Computed values

Q: What does HSE give for Co₂CaBP (I4mm)?
A: The electronic DOS in a window of about ±0.2 eV centered on the Fermi energy is 0.204 states/eV per atom.

Task: estimate the GGA-PBEsol result for LiYSe2 (P3m1).
Answer: elastic constant C13 21.15 GPa, elastic constant C33 65.22 GPa, elastic constant C44 1.07 GPa and ν_VRH 0.385

Q: What does GGA-PBEsol give for Al₆Ga₂Co (P6̄2m)?
A: The computed energy band gap is 0.00 eV.

Task: estimate the r²SCAN+SOC result for Y3Si2 (P4/mbm) (on the lattice of Sc3Si2).
Answer: electronic DOS in a window of about ±0.2 eV centered on the Fermi energy 0.729 states/eV per atom

Q: What does r²SCAN give for Cd2Sc2O5 (R3m)?
A: The directionally averaged hole effective mass (harmonic mean) is 0.964 m₀.

Q: What does r²SCAN+D3(BJ) give for As₄Se₃ (R3̄m) (uniaxially strained by +0.75% along [11̄00])?
A: The a is 3.768 Å, the lattice constant c is 39.13 Å, the volumetric mass density is 5.580 g/cc, the average nearest-neighbour interatomic distance is 2.611 Å, the shortest As–neighbor distance in the first coordination shell is 2.529 Å and the longest As bond length in the first coordination shell is 2.782 Å.

Task: estimate the HSE result for ZnCoZr (Cmcm) (uniaxially strained by -1.6% along [001]).
Answer: electronic DOS in a window of about ±0.2 eV centered on the Fermi energy 0.404 states/eV per atom, strain energy per atom 2.180 meV per atom and uniaxial normal stress (compression negative) -2.883 GPa

Q: What does r²SCAN give for Co2HfSi2 (I4/mmm) (+3% biaxial strain in the (100) plane)?
A: The electron-phonon coupling strength λ is 0.239 and the electron mean free path at 300 K is 9.730 nm.